Simulation summary

r²SCAN+U on a learned potential's paths predicts that lanthanum vacancy (V(La)) diffusion in double perovskite La2NiRuO6 (ion charge: 3, path: the easiest that leads in all three directions) has an Em (3D) of 2.48 eV.

r²SCAN on a learned potential's paths gives Si migration by the interstitial mechanism in β-ZrSi (space group Cmcm) (path: the easiest that leads in all three directions) an Em (3D) of 2.92 eV.

r²SCAN on a learned potential's paths predicts that Ge migration by the vacancy mechanism in HfGe2 (space group Cmcm) (path: the easiest that leads in all three directions) has an Em (3D) of 1.84 eV.

r²SCAN on a learned potential's paths gives calcium vacancy (V(Ca)) diffusion in Ca1 O5 Si2 (space group P-1) (ion charge: 2, path: the easiest that leads in all three directions) an Em (3D) of 5.07 eV.

r²SCAN on a learned potential's paths gives calcium vacancy (V(Ca)) diffusion in titanite-type CaGe2O5 (space group C2/c) (ion charge: 2, path: the easiest that leads in all three directions) an Em (3D) of 3.63 eV.

r²SCAN on a learned potential's paths gives oxygen vacancy (V(O)) diffusion in Ca2 O16 Ti7 (space group R-3) (ion charge: -2, path: the easiest that leads in all three directions) an Em (3D) of 2.35 eV.

r²SCAN on a learned potential's paths predicts that oxygen vacancy (V(O)) diffusion in scandium orthoniobate (ScNbO4) (space group C2/m) (ion charge: -2, path: the easiest that leads in all three directions) has an Em (3D) of 2.66 eV.

r²SCAN on a learned potential's paths gives Pb migration by the vacancy mechanism in PbSeO3 (space group P21/m) (charge: 2, path: the easiest that leads in all three directions) an Em (3D) of 2.59 eV.

r²SCAN on a learned potential's paths predicts that Cu migration by the vacancy mechanism in delafossite LaCuO2 (space group R-3m) (charge: 1, path: the easiest that leads in all three directions) has an Em (3D) of 4.53 eV.

r²SCAN on a learned potential's paths gives diffusion of interstitial oxygen in dimagnesium titanate (Mg2TiO4) (space group P4_122) (path: the easiest that leads in all three directions) an Em (3D) of 0.84 eV.

r²SCAN on a learned potential's paths predicts that diffusion of interstitial copper in roquesite (copper indium disulfide) (ion charge: 1, path: the easiest that leads in all three directions) has an Em (3D) of 0.17 eV.

r²SCAN on a learned potential's paths gives carbon vacancy (V(C)) diffusion in C3 Ta2 Ti2 (space group C2/m) (path: the easiest that leads in all three directions) an Em (3D) of 4.53 eV.

r²SCAN on a learned potential's paths gives indium vacancy (V(In)) diffusion in epsilon-indium sulphide (ion charge: 3, path: the easiest that leads in all three directions) an Em (3D) of 1.19 eV.

r²SCAN on a learned potential's paths gives zirconium vacancy (V(Zr)) diffusion in Au1 Zr2 (space group I4/mmm) (path: the easiest that leads in all three directions) an Em (3D) of 0.96 eV.

r²SCAN on a learned potential's paths predicts that Sc migration by the interstitial mechanism in Sc2SbAs (space group P63/mmc) (path: the easiest that leads in all three directions) has an Em (3D) of 2.64 eV.

r²SCAN on a learned potential's paths predicts that diffusion of interstitial strontium in Bi2 O6 Sr1 (space group P-31m) (ion charge: 2, path: the easiest that leads in all three directions) has an Em (3D) of 2.67 eV.